Computed values

Na$_{3}$CePr$_{2}$S$_{6}$ (C2/m) by r2SCAN+rVV10 -> μ_Ce (excl. Pr 4f moments) 0.99 μB
Pr$_{3}$GdAl$_{4}$O$_{12}$ (R32) by r2SCAN -> μ_Gd (excl. Pr 4f moments) 6.89 μB